Crystal; Space group; Case; Functional; Remark; Result
MgBa5; P-62m; -; LDA; -; D(E) averaged from about 0.2 eV below to about 0.2 eV above EF 1.337 states/eV per atom
CaPdAu4; F-43m; -; GGA-PBEsol; -; "D(E) averaged from about 0.2 eV below to about 0.2 eV above EF 0.215 states/eV per atom; GH 43.10 GPa; Hill-averaged Young's modulus 116.2 GPa; C11 169.5 GPa; C12 106.1 GPa; C44 52.97 GPa"
ZrS; P4/nmm; under biaxial strain of +2% in the (001) plane, other dimensions fixed; r²SCAN; doubtful; "D(E) averaged from about 0.2 eV below to about 0.2 eV above EF 0.679 states/eV per atom; average band velocity magnitude at EF 4.779 10⁵ m/s"
MoWNbC3; Cm; -; BEEF-vdW; -; D(E) averaged from about 0.2 eV below to about 0.2 eV above EF 0.493 states/eV per atom
CuSc6P2; P-62m; -; optB88-vdW; -; "D(E) averaged from about 0.2 eV below to about 0.2 eV above EF 1.439 states/eV per atom; maximum spin magnetic moment on a single atom 0.000 Bohr magnetons"
NbTaN; P-3m1; -; OFR2; -; D(E) averaged from about 0.2 eV below to about 0.2 eV above EF 0.418 states/eV per atom
Sn2Pd2La; C2/m; -; r2SCAN+SOC; -; D(E) averaged from about 0.2 eV below to about 0.2 eV above EF 0.512 states/eV per atom
NiGdAs; P63/mmc; -; PBEsol+U; -; "D(E) averaged from about 0.2 eV below to about 0.2 eV above EF 0.386 states/eV per atom; spin polarisation near the Fermi level 40.08 %; maximum spin magnetic moment on a single atom 6.937 Bohr magnetons"
SnHfSe2Te2; C2/m; -1% (100) biaxial strain; LDA; -; D(E) averaged from about 0.2 eV below to about 0.2 eV above EF 0.474 states/eV per atom
AlCoGe; P4/nmm; +1% (110) biaxial strain; LDA; -; "D(E) averaged from about 0.2 eV below to about 0.2 eV above EF 0.546 states/eV per atom; spin polarisation near the Fermi level 9.75 %; maximum spin magnetic moment on a single atom 0.378 Bohr magnetons"
IrLa2Ca; R-3m; -; MS-PBEl; -; "D(E) averaged from about 0.2 eV below to about 0.2 eV above EF 0.873 states/eV per atom; average band velocity magnitude at EF 3.414 10⁵ m/s"
ZnPtZr; P-62m; fixed ZrPtAl cell; WC; -; D(E) averaged from about 0.2 eV below to about 0.2 eV above EF 0.699 states/eV per atom